{"formula": "Mo2C", "sg": "Pbcn", "case": "F trapped at a vacancy of Mo, F next to 3 Mo and 1 C", "xc": "PBEsol on rescaled r2SCAN geometries", "remark": "not checked against measurements", "interstitial F–vacancy binding energy without zero-point correction (positive = attractive) [eV]": 2.45, "zero-point-corrected vacancy binding energy E_bind of interstitial F (ZPE from r2SCAN, positive when binding is favorable) [eV]": 2.45}
{"formula": "the reaction CH2NH2* → CH2NH* + H* on Al-terminated D023-ZrAl3(110)", "xc": "RPBE//rev-vdW-DF2", "remark": "not checked against measurements", "ΔE_rxn (species adsorbed separately) [eV]": 0.49}
{"formula": "BF3 adsorbed on bare β-Si3N4(0001)", "case": "coverage 0.67 per nm², intact", "xc": "r2SCAN+rVV10", "remark": "the surface is metastable, as it has a lower form; at best metastable, as a reacted form is lower in r2SCAN+rVV10", "E_def,surf [eV]": 0.00, "adsorbate contribution to the deformation energy [eV]": 0.01, "interaction energy between the deformed adsorbate and the deformed surface [eV]": -0.43, "nonlocal dispersion contribution to the adsorption energy [eV]": -0.17, "ΔZPE_ads [eV]": 0.02, "highest-frequency harmonic mode of the adsorbate [cm^-1]": 1432}
{"formula": "amorphous Ga-Zn oxide (Ga:Zn = 2:1)", "case": "Zn atom (bonded to 4 O at 1.95 to 2.03 Å), defect-free, quenched sample 5", "xc": "r2SCAN", "remark": "such values missed their lab check; a learned potential made the glass", "C_Q(⁶⁷Zn) [MHz]": 27.6, "EFG asymmetry parameter η": 0.24}
{"formula": "monoclinic HfO2", "sg": "P21/c", "case": "Ca on Hf's site next to interstitial Cu, charge 0, spin 1/2, about C1 symmetry, nucleus: O with 1 Cu at 1.94 Å and 3 Hf at 2.15 to 2.21 Å, 1.94 Å from the atom with the most spin", "xc": "r2SCAN on HSE06 geometries", "oxygen-17 quadrupole coupling constant (QCC) [MHz]": -3.31, "Voronoi spin population of the atom [electrons]": 0.099}
{"formula": "hexagonal vanadium nitride (VN)", "sg": "P-6m2", "case": "Nb impurity, Δμi ≤ 0 and vacancy E_f ≥ 0 as the only bounds on the rich limits, no limits from other compounds", "xc": "r2SCAN", "remark": "this method missed its lab check", "equilibrium activation energy Q for diffusion via V vacancies in the V-rich limit, measured from its lowest-energy site [eV]": 6.92, "equilibrium activation energy for diffusion by the V vacancy mechanism, relative to its most stable site (N-rich limit) [eV]": 4.21}
{"formula": "a-In–Ga–Zn–O with cation ratio In:Ga:Zn = 1:1:2", "case": "O atom (bonded to 1 In and 3 Zn; 3.17 Å from the defect) at an O vacancy holding one H (charge -1; as H on metal; the missing O was bonded to 1 In, 1 Ga and 2 Zn; nearest metals In at 1.7 Å, Zn at 2.1 Å, Zn at 2.2 Å, Ga at 2.6 Å and Ga at 3.5 Å)", "xc": "LAK on r2SCAN geometries", "remark": "such values missed their lab check; a learned potential made the glass; metals trap two of the electrons, and in HSE06 such forms are almost never as stable as charge +1", "¹⁷O quadrupolar coupling constant C_Q [MHz]": 2.95}
{"formula": "rutile TiO2", "sg": "P42/mnm", "case": "Co on Ti's site, charge +1, spin 1, about C1 symmetry, nucleus: O with 3 Ti at 1.87 to 2.01 Å, 2.79 Å from the atom with the most spin", "xc": "PBEsol on HSE06 geometries", "remark": "this charge is never the stable one", "¹⁷O hyperfine coupling (Axx + Ayy + Azz)/3 [MHz]": -1.42, "electron–nuclear dipolar coupling constant T for ¹⁷O (A∥ = A_iso + 2T) [MHz]": -1.38, "oxygen-17 quadrupole coupling constant (QCC) [MHz]": -1.52, "Voronoi spin population of the atom [electrons]": 0.016}
{"formula": "splitting of the silicon model compound SiH(SiH3)2-SiH3 at the Si-Si bond by the F⁻ anion in water", "case": "associative pathway, 3 additional explicit waters, etchant concentration 1 mol/L", "xc": "ωB97M-V/SMD//B3LYP-D4", "remark": "this method missed its lab check; the change with temperature is unreliable", "maximum Gibbs energy rise from the reactants or any minimum to a later transition state at 80 °C [kJ/mol]": 120.1, "per-bond log10 TST rate (rate in s⁻¹) for 1 M etchant at T = 80 °C": -4.9}
{"formula": "gaseous ReBr2", "case": "name: rhenium dibromide", "xc": "binary-encounter-Bethe (BEB) theory on G0W0 levels//ωB97X-D3(BJ)", "remark": "not checked against measurements", "total electron-impact ionization cross section at 70 eV [Å²]": 14.5, "total electron-impact ionization cross section at 100 eV [Å²]": 13.6, "total electron-impact ionization cross section at 200 eV [Å²]": 10.3, "total electron-impact ionization cross section at 500 eV [Å²]": 5.84, "total electron-impact ionization cross section at 1000 eV [Å²]": 3.49}
{"formula": "clean (001) facet of m-ZrO2", "case": "etch step CCl4(g) → CCl3 (near the surface, with no covalent bond to it) + Cl (on 2 Zr), where the CCl3 is held as a cation (CCl4 breaking its C-Cl bond), in-plane supercell area: 1.07 nm2", "xc": "RPBE//r2SCAN+rVV10", "remark": "not checked against measurements; the saddle may be that of another motion; the surface is metastable, as it has a lower form", "E(TS) − E(adsorbed state) [eV]": 0.84, "transition-state energy vs. reactants at infinite separation [eV]": 1.21, "reverse activation barrier, Ea,rev [eV]": 0.08, "overall barrier height, max(Ej − Ei) for state j after state i [eV]": 1.21}
{"formula": "reaction Ir(MeCp)(chd)* + O* → Ir(cyclo[CH2CHCHCHCHCH])(MeCp)* + OH* on Ir(211) precovered with 7.7 O per nm²", "case": "1.82 nm² cell, chd: 1,3-cyclohexadiene", "xc": "r2SCAN+rVV10//rev-vdW-DF2", "remark": "the same calculation in rev-vdW-DF2 missed its lab check on clean surfaces' barriers; the barrier may be far too high, as the path may not begin at the reactant's lowest pose; it binds differently on the clean surface; the clean surface's cell may differ in width", "ΔEa,app (covered − clean), with gas-phase reference states [eV]": 3.20}
{"formula": "Sn-on-Ga substitutional defect near the amorphous Al2O3/amorphous InGa3Zn2O8 heterointerface", "case": "0.7 Å into the amorphous InGa3Zn2O8 from interface 1, at a site bonded to 4 O, Fermi level at the VBM of amorphous InGa3Zn2O8, against grey Sn and α-Ga", "xc": "r2SCAN", "remark": "one site in one model; not checked against measurements", "defect formation energy E_f for q = +1 [eV]": -0.56, "defect formation energy E_f for q = 0 [eV]": 1.77}
{"formula": "zinc-blende GaAs", "sg": "F-43m", "case": "interstitial Ta, net spin 2 μB at charge +1 and 1 μB at charge 0", "xc": "DD-r2SCAN", "remark": "such values missed their lab check", "E_rel (q = +1, from the q = 0 geometry) [eV]": 0.20, "mean number of phonons emitted (Huang–Rhys factor) on relaxing in charge state +1 from the charge 0 geometry": 17, "effective phonon energy ħΩ in charge state +1, along the +1/0 configuration coordinate [meV]": 11, "E_rel (q = 0, from the q = +1 geometry) [eV]": 0.19, "mean number of phonons emitted (Huang–Rhys factor) on relaxing in charge state 0 from the charge +1 geometry": 15, "effective phonon energy ħΩ in charge state 0, along the +1/0 configuration coordinate [meV]": 12}
{"formula": "cubic Al4Sb3As", "sg": "P-43m", "case": "Ir_Al defect, alloy with ordered site occupancies", "xc": "r2SCAN+rVV10 with HSE06 band edges", "remark": "a lower state may be missing", "ZPL of the conduction-band-to-defect transition (initial charge state +1) [eV]": 0.90, "relaxation energy for electron capture in charge state +1 [eV]": 0.13, "mean energy of the phonons coupled to electron capture by a center of charge +1 [meV]": 26, "lower limit of the Huang-Rhys parameter for electron capture at q = +1": 4.9, "classical NMP barrier (e⁻ capture, initial charge state +1) [eV]": 1.19, "luminescence band width at 300 K for capture of an electron by the defect with charge +1 [eV]": 0.20}
{"formula": "Q³ α-cristobalite SiO2(101) surface (4.9 SiOH nm⁻²)", "case": "band of the wag of CH2 bonded to two C (mixed with the twist of CH2 bonded to two C; C-C stretch of CH2 bonded to two C; the lower in wavenumber of 2 such; one mode per cell) at the reacting site after the step Ru(chd)(CO)3 → Ru(chd)(CO)2* + CO (chd = 1,3-cyclohexadiene), slab model with a cell area of 1.6 nm²", "xc": "rev-vdW-DF2", "remark": "not checked against measurements; the product may have lower forms", "out-of-plane IR intensity per cell [km/mol]": 1.5}
{"formula": "cubic SrTiO3 (Pm-3m) with F/(F+O) = 4.17% (2.1×10²¹ cm⁻³)", "case": "periodic dopants in charge state q = 0, undoped lattice parameters from r2SCAN, w/o SOC", "xc": "HSE06 on r2SCAN geometries", "remark": "not checked against measurements; forms that distort the whole host were lower", "carrier group velocity at the Fermi surface divided by that of the pristine host band, corrected for the array's zone folding": 0.93, "unfolded spectral weight at the Fermi level [%]": 95, "F-projected weight of the band at EF [%]": 0.1, "site-projected band weight at the Fermi surface (replaced atom, before doping) [%]": 0.1}
{"formula": "a-In-Ga-O (cation ratio In:Ga = 2:1)", "case": "In atom (bonded to 6 O; 3.38 Å from the defect) at an O vacancy holding two H (charge 0; as two H on metals; the missing O was bonded to 4 In; nearest metals In at 2.2 Å, In at 2.2 Å, In at 2.3 Å, In at 2.4 Å and Ga at 3.7 Å)", "xc": "LAK on r2SCAN geometries", "remark": "such values missed their lab check, which had only other elements; a learned potential made the glass; the sign means little, as η is near 1", "¹¹⁵In nuclear quadrupole coupling constant (C_Q) [MHz]": -93}
{"formula": "Al8SbAs7", "sg": "F-43m", "case": "Br on As's site, an ordered alloy, on the 24g site with 4 Al neighbours at a mean 2.47 Å", "xc": "r2SCAN with HSE06 band edges", "most positive stable charge state [e]": 2, "minimum stable charge state [e]": 0.00}
{"formula": "NiSi(010) surface step CHCHNH(ad) → CHCHN(ad) + H(ad) (Ni/Si-terminated, cell edges b < a < c)", "xc": "harmonic transition-state theory on RPBE//rev-vdW-DF2", "log10 of the forward rate constant in s⁻¹ at 200 °C": 1.6, "log10 of the forward rate constant in s⁻¹ at 300 °C": 3.6, "log10 of the forward rate constant in s⁻¹ at 400 °C": 5.0, "300 °C reverse rate constant per site at unit coverages, log10(k/s⁻¹)": 6.0}
{"formula": "hydrolysis of the Si–O bond in the SiO2 cluster model Si(OH)F2-OSiH3 by H2O in aqueous solution", "case": "microsolvated by 4 additional waters, in pure water, associative channel", "xc": "DLPNO-CCSD(T)/CBS//B3LYP-D4 plus ωB97M-V/SMD solvation", "remark": "this method missed its lab check; in ωB97M-V/SMD it lies below a neighboring minimum, so is no barrier from that side", "fourth transition-state free energy with respect to infinitely separated reactants (silicon–oxygen bond cleavage, 25 °C) [kJ/mol]": 48.1}
{"formula": "aqueous cleavage of the Si-O bond of Si(OH)3-OGe(OH)3 (a cluster model of SiGe's oxide) by HF with H3PO4", "case": "3 extra explicit H2O, [preassociated etchant] = 1 M, associative mechanism", "xc": "ωB97M-V/C-PCM//B3LYP-D4", "remark": "this method missed its lab check", "G(product complex) − G(separated reactants) at 25 °C [kJ/mol]": 7.1}
{"formula": "gas-phase proton-transfer reaction Ta(OH)F4 + H2O → Ta(OH)2F3 + HF", "xc": "CCSD(T)//ωB97X-D3(BJ)", "remark": "the same calculation in ωB97M-V missed its lab check on transition metals' reaction enthalpies", "ΔrH(298 K) [kJ/mol]": 27.8}
{"formula": "SiO2 on GaN(1-100)", "case": "O atom (bonded to 1 Si at 1.60 Å and 1 Ga at 1.83 Å with an angle of 124°; 3.6 Å from the defect's centre; 0.7 Å into the amorphous SiO2 from the interface) at an N vacancy with added 2 H (charge +1; 0.3 Å into the amorphous SiO2 from the interface) in a stack", "xc": "PBEsol ΔSCF on HSE06 geometries", "remark": "atoms' shifts narrowly missed their lab check; one small model of the interface; atoms move off their sites; a lower structure may be missing", "O 1s BE shift (reference: mean peak position inside the amorphous SiO2, defect absent) [eV]": -0.87, "initial-state (IS) core-level shift ΔEIS of O 1s, with the mean binding energy inside the defect-free amorphous SiO2 taken as zero [eV]": 0.26, "final-state shift ΔEFS(O 1s) vs. the mean line inside a-SiO2 without the defect [eV]": -1.13}
{"formula": "B4 zinc oxide", "case": "v_Zn–Ga_Zn complex, net spin moment: 2 μB for charge +1, 1 μB for charge 0", "xc": "DD-r2SCAN", "remark": "the carrier changes its orbital on the way; such barriers missed their lab check, and real ones can be far lower", "Marcus-theory energy barrier to electron capture, initial charge +1 [eV]": 0.67, "activation barrier for capture of a hole at charge 0, Marcus model [eV]": 0.00}
{"formula": "beta-gallium oxide", "case": "Pb_Ga defect, q = +1 defect at the Ga(oct) position", "xc": "HSE06", "on-site force constant of Pb along the softest direction [eV/Å²]": 20.0, "middle eigenvalue of the on-site force-constant matrix of Pb [eV/Å²]": 27.6, "on-site IFC of Pb (stiffest axis) [eV/Å²]": 32.2}
{"formula": "diamond cubic silicon", "sg": "Fd-3m", "case": "Pt_Si–Ge_Si complex, net spin moment: 0 μB for charge 0, 1 μB for charge -1", "xc": "DD-r2SCAN", "remark": "the spin is unsure; the pair isn't bound at some charges; the carrier changes its orbital on the way; from an extrapolated curve; such barriers missed their lab check, and real ones can be far lower", "classical e⁻ capture barrier (CCD curve crossing, q_initial = 0) [eV]": 0.03}
{"formula": "the gas-phase ion-pair formation e⁻ + GeMe2(NMe2) → GeMe(NMe2)⁺ + CH3⁻ + e⁻", "xc": "CCSD(T)//ωB97X-D3(BJ)", "remark": "not checked against measurements", "thermochemical onset at 0 K [eV]": 9.25}
{"formula": "cubic ruthenium aluminide (RuAl)", "sg": "Pm-3m", "case": "cleavage fracture on a (110) plane decorated with Al_Ru substitutional defects, 1 Al per 4 primitive cells of the plane (1.99 nm⁻²), neutral simulation cell, cut across the 2.11 Å gap between planes, mixed Ru/Al outer layer on both faces", "xc": "r2SCAN", "remark": "r2SCAN probably overstates the clean faces' magnetism", "rigid decohesion energy at an opening of 0.25 Å [J m-2]": 0.363, "rigid decohesion energy at an opening of 0.45 Å [J m-2]": 0.957, "rigid decohesion energy at an opening of 0.55 Å [J m-2]": 1.287, "rigid decohesion energy at an opening of 0.65 Å [J m-2]": 1.618, "rigid decohesion energy at an opening of 0.9 Å [J m-2]": 2.384, "rigid decohesion energy at an opening of 1.4 Å [J m-2]": 3.468}
{"formula": "amorphous Ga-Zn oxide (Ga:Zn = 1:2)", "case": "O atom (bonded to 1 Ga and 3 Zn; 3.28 Å from the defect) at interstitial H (charge +1; as a hydroxyl; nearest metals Ga at 2.3 Å, Zn at 2.4 Å, Ga at 2.4 Å, Ga at 2.6 Å and Zn at 2.7 Å)", "xc": "LAK on r2SCAN geometries", "remark": "such values missed their lab check; a learned potential made the glass", "¹⁷O quadrupolar coupling constant C_Q [MHz]": 3.14}
{"formula": "solid Pt(C8H8NO)2 (C8H8NO has SMILES CC([O-])=Cc1ccccn1)", "case": "hypothetical molecular crystal, P21/c, primitive cell containing 2 f.u., structure prototype: the Pd analog", "xc": "r2SCAN-D4//rev-vdW-DF2", "remark": "the same calculation in rev-vdW-DF2 missed its lab check on differences between like compounds", "sublimation energy excluding zero-point and thermal contributions [kJ/mol]": 146.2, "ΔH_subl at T = 298 K [kJ/mol]": 142.4, "D4 dispersion contribution to the static sublimation energy [kJ/mol]": 95.4}
{"formula": "clean Al(111)", "case": "ordered monolayer of the phosphonic acid C18H39O3P (R-PO(OH)2 → RPO3H* + ½ H2, R = octadecyl), coverage 3.63 molecules nm⁻², 1 per surface cell", "xc": "BEEF-vdW on rev-vdW-DF2 geometries", "remark": "this kind of calculation missed its lab check; such changes were mostly too negative; a thicker slab binds a little more weakly", "work function shift ΔΦ on coating [eV]": -1.61}